{"formula": "CuAl2", "sg": "#140", "case": "Al vacancy neighboring N at an interstitial site (V_{Al}–N_{i})", "xc": "PBEsol + defect scattering theory", "remark": "not checked against measurements", "orientationally averaged specific residual resistivity (dilute limit) [μΩ cm per at.%]": 14.9}
{"formula": "gallium zinc oxide (amorphous, 1 Ga per 2 Zn)", "case": "O atom (bonded to 4 Zn; 2.88 Å from the defect) at an O vacancy with one H 3.9 Å away (charge -1; as H on metal; the missing O was bonded to 4 Zn; the metals nearest to the vacant site are Zn at 1.6 Å, Zn at 1.8 Å, Zn at 1.9 Å, Zn at 2.1 Å and Zn at 2.9 Å)", "xc": "LAK on r²SCAN geometries", "remark": "such values missed their lab check; a learned potential made the glass; it may ionize in a larger cell; metals trap two of the electrons, and in HSE06 such forms are almost never as stable as charge +1", "oxygen-17 quadrupolar coupling C_Q [MHz]": 2.05}
{"formula": "near-interface V_Ga at HfO2/GaAs(110)", "case": "in GaAs, 7.1 Å off interface 2, lower face (110) of GaAs against HfO2, bonded to 4 As", "xc": "HISS", "remark": "one site in one model; the same calculation in HSE06 missed its lab check", "thermodynamic charge transition level ε(-2/-3) referenced to the GaAs valence band maximum [eV]": 0.89}
{"formula": "O atom in an interstitial position near the boundary between monoclinic HfO2(001) and amorphous SiO2", "case": "5.2 Å past interface 2 into the amorphous SiO2, for q = +1 bound to 1 O + 2 Si, for q = -2 bound to 2 Si", "xc": "HSE06", "remark": "one site in one model; one charge is only metastable; this method missed its lab check", "trap energy above the monoclinic HfO2 valence band, +1/0 transition [eV]": -0.21, "ε(+1/0) below the conduction band minimum of monoclinic HfO2 [eV]": 5.90, "thermodynamic transition level ε(+1/0) relative to the valence band maximum of amorphous SiO2 [eV]": 0.39, "thermodynamic transition level (+1/0), energy below the conduction band minimum of amorphous SiO2 [eV]": 7.08}
{"formula": "hydroxylated anatase TiO2(001) surface (4.7 terminal OH/nm²)", "case": "C atom (bonded to H, N and C; one of 2 alike) of intact adsorbed pyridine, θ = 0.78 nm⁻²", "xc": "HSE06 ΔSCF on r²SCAN+rVV10 geometries", "remark": "not checked against measurements; the real surface's full reconstruction is left out", "ΔEB(C 1s) vs. C bonded to H, N and C in gas-phase pyridine [eV]": -0.06}
{"formula": "CH3CH2I* → CH2CH2I* + H* on Ru(0001) at a DMPD precoverage of 1.3 nm⁻²", "case": "1.59 nm² cell, dmpd: 2,4-dimethylpentadienyl", "xc": "r²SCAN+rVV10//rev-vdW-DF2", "remark": "the same calculation in rev-vdW-DF2 missed its lab check on clean surfaces' barriers; any barrier to entering the layer is left out; the saddle is mainly another motion than the bond's breaking; a reactant or product has no intact minimum; further bonds break past the saddle", "ETS relative to the gas-phase reactant [eV]": -1.30}
{"formula": "m-ZrO2", "case": "Nb substitutional on Zr neighboring a Ge substitutional on Zr (Nb_{Zr}–Ge_{Zr}), charge -2, spin 1/2, about C1 symmetry, nucleus: Nb with 7 O at 2.00 to 2.28 Å, part of the defect and with the most spin", "xc": "DD-PBE0 on HSE06 geometries", "remark": "transition-metal guests' couplings missed their lab check; much of the isotropic part may be the PAW potential's error; the PAW potential put a test molecule's isotropic part far off; the orbital term is left out, and may be large", "isotropic part of the ⁹³Nb hyperfine tensor [MHz]": -240}
{"formula": "interstitial H near the interface of SiO2 on GaN(1-100)", "case": "1.3 Å into the GaN from interface 2, bonded to 1 N at charge +1, bonded to 3 Ga at charge -1", "xc": "HISS", "remark": "one site in one model; the H stays a proton, with its electrons on the stack's own atoms; its depth differs with its charge; the same calculation in HSE06 missed its lab check", "effective correlation energy U_eff at charge state 0 [eV]": -0.16}
{"formula": "polar orthorhombic Hf0.5Zr0.5O2 (space group 29) with cation-site Y at 12.5% and compensating O vacancies on 3.12% of the O sublattice", "case": "in-plane lattice fixed to the polar phase's (111) plane at 0% biaxial strain, most stable orientation of this phase, one Hf14Zr14Y4O62 special quasirandom structure", "xc": "r²SCAN+rVV10", "remark": "not checked against measurements", "min(apc, bpc, cpc) [angstrom]": 5.086, "pseudocubic lattice parameter bpc, with apc ≤ bpc ≤ cpc [angstrom]": 5.134, "long-axis lattice parameter of the pseudocubic cell [angstrom]": 5.248}
{"formula": "GaP", "case": "antisite P on the Ga sublattice (P_{Ga}), charge +1, spin 1/2, about C3v symmetry, nucleus: Ga with 4 P at 2.36 to 2.37 Å, 9.86 Å from the atom with the most spin, mean of 3 alike", "xc": "PBEsol on HSE06 geometries", "remark": "the isotropic part lacks core polarization", "isotropic hyperfine parameter a(⁶⁹Ga) [MHz]": 23.5, "b(⁶⁹Ga) (axial hf term, A∥ = a + 2b) [MHz]": 0.85}
{"formula": "w-GaN(0001) capacitor with SrO-terminated SrVO3(001) electrodes under short-circuit boundary conditions", "case": "8 cation planes thick, cubic perovskite SrVO3 strained to fit the film, abrupt single-domain model, at the interface that the polarization points toward", "xc": "r²SCAN+rVV10", "remark": "not checked against measurements; an electrode reconstructed", "height of the first electrode layer above the film's outermost cations [angstrom]": 2.37, "interface-plane rumpling on the electrode side [angstrom]": 0.80, "areal Bader charge density of the nearer half of the electrode [e/nm²]": -1.58, "average Bader charge per N atom in the film's outermost N layer [e]": -1.60, "largest outward offset of the film's N from its terminal cation layer [angstrom]": -0.31}
{"formula": "Si", "case": "substitutional Zn neighboring substitutional Se (Zn_{Si}–Se_{Si}), charge +1, spin 1/2, about Cs symmetry, nucleus: Si with 4 Si at 2.35 to 2.36 Å, 3.8 Å from the atom with the most spin, mean of 2 alike, the lower in isotropic coupling's size of 2 such", "xc": "r²SCAN on HSE06 geometries", "remark": "probably depends on the cell's size; the isotropic part lacks core polarization", "isotropic ²⁹Si hyperfine parameter A_iso [MHz]": -4.92, "axial component b of the ²⁹Si hyperfine tensor (A∥ = a + 2b) [MHz]": -2.21}
{"formula": "SiO2(101) (α-cristobalite, 4.9 single silanols/nm²)", "case": "band of the O-H stretch of weakly hydrogen-bonded OH bonded to Si (the 3rd highest in wavenumber of 3 such; one mode per cell) at the reacting site after the step Hf-O-H* + ZrCl4 → Hf-O-ZrCl3* + HCl (earlier: HfCl4 binds at O-H and loses Cl as HCl, then H2O replaces the grafted group's Cl with OH, releasing HCl (three times)), in-plane cell area of 1.6 nm²", "xc": "PBEsol", "remark": "such values missed their lab check in r2SCAN+rVV10; the product may have lower forms", "harmonic frequency [cm^-1]": 3391}
{"formula": "monoclinic HfO2", "case": "W substitutional on Hf neighboring a Si substitutional on Hf (W_{Hf}–Si_{Hf}), charge -1, spin 1/2, about C1 symmetry, nucleus: O with 1 Si at 1.70 Å and 2 Hf at 2.13 Å, 5.72 Å from the atom with the most spin", "xc": "PBEsol on HSE06 geometries", "remark": "may be spin-contaminated", "¹⁷O Fermi contact term [MHz]": 28.5, "anisotropic ¹⁷O hyperfine coupling constant b (A∥ = a + 2b) [MHz]": 6.91, "eQV_zz/h at the ¹⁷O nucleus [MHz]": 2.32, "N↑ − N↓ in the atom's Voronoi cell [electrons]": -0.044}
{"formula": "amorphous InGaZnO4 with 6.9 OH per nm²", "case": "band of the O-H stretch of hydrogen-bonded OH bonded to Hf and In (one mode per cell) at the reacting site before the step O-H* + O-HfCl3* → (O)2HfCl2* + HCl (earlier: HfCl4 binds at O-H and loses Cl as HCl), 1.2 nm² cell", "xc": "PBEsol", "remark": "one small patch, and a learned potential made the glass", "average bond length for the stretching mode [angstrom]": 1.036}
{"formula": "alpha-Al2O3", "sg": "R-3c", "case": "Hf on Al's site next to a vacancy of Al, charge 0, spin 1, about C1 symmetry, nucleus: O with 4 Al at 1.85 to 2.10 Å, 5.55 Å from the atom with the most spin", "xc": "HSE06", "¹⁷O Fermi contact term [MHz]": -17.9, "anisotropic ¹⁷O hyperfine coupling constant b (A∥ = a + 2b) [MHz]": -12.3, "eQV_zz/h at the ¹⁷O nucleus [MHz]": 3.50, "η": 0.73, "N↑ − N↓ in the atom's Voronoi cell [electrons]": 0.141, "net s-electron spin within the atom's projector augmented-wave sphere [electrons]": 0.005}
{"formula": "Ti2N", "sg": "#136", "case": "Ca impurity, chemical-potential range limited by precipitation of the pure elements or by vacancies forming spontaneously, without other compounds as competing phases", "xc": "PBEsol on r²SCAN geometries", "remark": "the same calculation in r2SCAN missed its lab check", "equilibrium Ea for Ti-vacancy-assisted diffusion from the ground-state site, Ti-rich [eV]": 6.16, "Q (V_Ti mechanism, equilibrium, N-rich, from the most stable site) [eV]": 3.95}
{"formula": "cubic Y2O3", "sg": "Ia-3", "case": "Ge on Y's site next to interstitial H, charge +2, on the Y site with 6 O at 2.25 to 2.33 Å, atom: Ge with 4 O at 1.80 to 1.83 Å, part of the defect", "xc": "PBEsol ΔSCF on r²SCAN geometries", "remark": "such values missed their lab check", "ΔEB(Ge 2p) relative to Ge_Y (q = +1) [eV]": 0.27}
{"formula": "amorphous In-Ga-Zn oxide (In:Ga:Zn = 2:1:3)", "case": "O atom (neighbours Zn at 1.90 Å (which has 2 O), Zn at 1.96 Å (4 O), Zn at 2.03 Å (5 O), Zn at 2.08 Å (4 O); 2.83 Å from the defect) at an O vacancy (charge 0; the missing O was bonded to 1 In and 2 Zn; nearest metals Zn at 1.2 Å, In at 1.8 Å, Zn at 2.5 Å, Zn at 3.3 Å and Zn at 3.3 Å)", "xc": "LAK ΔSCF on r²SCAN geometries", "remark": "not checked against measurements; a learned potential made the glass", "EB(O 1s) − ⟨EB(O 1s, defect-free film)⟩ [eV]": 0.15}
{"formula": "the reaction WBr5(g) + 15/17 (CH3)3CNH2(g) → W(s) + 20/17 CH3CCH(g) + 0.4412 N2(g) + 5 HBr(g)", "xc": "rev-vdW-DF2", "remark": "this method missed its lab check, putting depositions too far uphill", "reaction energy without zero-point or thermal corrections [eV]": 5.05, "ΔG_rxn (200 °C, each gas at 1 bar) [eV]": 1.12, "ΔG_rxn (300 °C, each gas at 1 bar) [eV]": 0.44, "ΔG_rxn (400 °C, each gas at 1 bar) [eV]": -0.23}
{"formula": "RuO2", "sg": "#136", "case": "interstitial F diffusion, highest-energy transition state of 3D migration, F with 3 Ru and 4 O neighbors, host O off-site", "xc": "r²SCAN", "remark": "run without spin, though r2SCAN would give the crystal moments; rough, from a coarse k-mesh", "trace of the relaxation volume tensor [Å3]": 3.7}
{"formula": "gas-phase dissociative electron attachment e⁻ + Cu(dmae)2 → Cu(dmae)⁻ + dmae", "case": "dmae: 2-dimethylaminoethoxo", "xc": "ωB97M-V//ωB97X-D3(BJ)", "remark": "not checked against measurements", "Eth (thermochemical, 0 K) [eV]": 3.29}
{"formula": "ordered Mg0.75Cd0.25Te", "sg": "#215", "case": "Sn substitutional on Cd (Sn_{Cd}), ordered alloy, at the chemical-potential limit that minimizes the defect formation energy, μ_Sn = 0 eV and μ_Cd = -0.47 eV referenced to the elements", "xc": "r²SCAN+rVV10 with HSE06 band edges", "remark": "not checked against measurements", "energy of formation for net charge +2 with the electron chemical potential at the VBM [eV]": -1.02, "energy of formation for net charge +1 with the electron chemical potential at the VBM [eV]": -0.24, "energy of formation for net charge 0 with the electron chemical potential at the VBM [eV]": 1.05, "energy of formation for net charge -1 with the electron chemical potential at the VBM [eV]": 3.94, "energy of formation for net charge -2 with the electron chemical potential at the VBM [eV]": 7.21, "defect formation energy with EF halfway between the VBM and CBM [eV]": 1.05}
{"formula": "the reaction CoH(PF3)4* → Co(PF3)4* + H* on Co/Si-terminated CoSi(100) precovered with 6.4 Cl per nm²", "case": "1.56 nm² cell", "xc": "rev-vdW-DF2", "remark": "this method missed its lab check on clean surfaces' barriers", "forward activation barrier from the adsorbed reactant [eV]": 1.20, "ETS relative to the gas-phase reactant [eV]": 0.70}
{"formula": "amorphous ZrF4", "case": "ligand transfer F* + TiCl4 → Cl* + TiFCl3, which hands Cl to a top Zr atom (originally bonded to 6 F), 1.39 nm² cell", "xc": "ωB97M-V//r²SCAN+rVV10", "remark": "r2SCAN+rVV10 missed its lab check on barriers; a higher saddle may lie on the way; one site of one small amorphous model", "activation barrier relative to the adsorbed state [eV]": 0.00, "ETS − E_separated reactants [eV]": -0.54, "reverse activation energy from the adsorbed products [eV]": 0.07, "overall energy barrier, desorption included (largest energy rise from any state to any later state) [eV]": 0.65}
{"formula": "transition state in the aqueous oxidation of the Si-Ge bond of Si(GeH3)3-GeH3 (a cluster model of SiGe) by H2SO5", "case": "3 further explicit waters, etchant at 1 mol/L, its parts already together, one-step oxidation; at this point: Si-O forms, Ge-O forms, Si-Ge breaks, O-O breaks and 2 H transfers", "xc": "ωB97M-V/SMD//B3LYP-D4", "remark": "probably too high, as this functional overestimates saddles with a long O-O bond", "bond order (Wiberg) of the Si–Ge linkage to the departing fragment": 0.78, "IAO partial charge of the central Si [e]": 0.12, "charge of the departing Ge atom in the intrinsic atomic orbital basis [e]": 0.32, "forming-bond Si–O Wiberg index": 0.23}
{"formula": "Ga-doped Σ13 (320)[001] symmetric tilt grain boundary in fcc Cu", "case": "one impurity atom per 0.69 nm²", "xc": "PBEsol", "remark": "the same calculation in r2SCAN missed its lab check", "minimum segregation energy over all sites, relative to a substitutional site in bulk Cu (negative if bound) [eV]": -0.22}
{"formula": "indium gallium oxide (amorphous, 2 In per 1 Ga)", "case": "In atom (bonded to 6 O; 3.17 Å from the defect) at interstitial H (charge -1; as H on metal; nearest metals In at 1.8 Å, Ga at 2.5 Å, Ga at 2.8 Å, Ga at 2.9 Å and Ga at 3.0 Å)", "xc": "r²SCAN", "remark": "such values missed their lab check, which had only other elements; a learned potential made the glass; usually not the lowest form at this charge; includes a lasting rearrangement of the glass", "indium-115 quadrupolar coupling C_Q [MHz]": 158, "quadrupole asymmetry parameter η": 0.70}
{"formula": "amorphous-state AlOF", "case": "ligand transfer F* + SiHCl(CH3)2 → Cl* + SiHF(CH3)2, which hands Cl to a top Al atom (originally bonded to 4 F and 2 O), surface area of 1.39 nm² per cell", "xc": "RPBE//r²SCAN+rVV10", "remark": "not checked against measurements; one site of one small amorphous model; the starting site has a lower form", "relative energy of the most stable bound configuration found, referenced to the separated reactants [eV]": -0.64, "reaction energy from the most strongly bound state found to the separated products [eV]": 0.74}
{"formula": "Se-doped GaP (F-43m, 7.7×10²⁰ cm⁻³, 3.12% of P sites substituted)", "case": "periodic charge-neutral doping, pristine r2SCAN lattice constants, SOC not included", "xc": "r²SCAN", "remark": "the same calculation in HSE06 missed its lab check", "Drude effective mass of the dopant-free host with as many conduction electrons, modelled with rigid bands [m₀]": 0.420, "unscreened ħω_p (undoped host, rigid bands, same electron concentration) [eV]": 1.59}
{"formula": "clean GaP (110)", "case": "neutral Cd atom on Ga's site, A = 1.25 nm² per surface cell", "xc": "r²SCAN+rVV10", "mean Cd–host bond length with Cd in the top atomic layer [angstrom]": 2.49, "average Cd–host bond length for Cd in the second atomic layer [angstrom]": 2.55, "average bond distance ⟨r⟩ to the surrounding host atoms for Cd in the third atomic plane [angstrom]": 2.50, "fourth-layer mean Cd–host bond length [angstrom]": 2.49, "mean distance from cadmium in the sixth atomic layer to its bonded host neighbours [angstrom]": 2.49}
{"formula": "NbN", "sg": "#187", "case": "O bound to the N vacancy, O coordinated by 6 Nb and 2 N", "xc": "r²SCAN", "remark": "rough, from a coarse k-mesh", "trace of the relaxation volume tensor [Å3]": 0.6}